Computed values

DFT-HSE06 run on As3 Ga6 P2 Sb1 (No. 25), constrained to the In6P2As3Sb lattice finished: calculated VBM–CBM gap = 0.00 eV
DFT-PBEsol run on Hf3 Si2 (No. 127), (110) plane strained biaxially by -2% (remark: without LO-TO splitting) finished: highest phonon wavenumber at q = 0 (without LO–TO splitting) = 452 cm⁻¹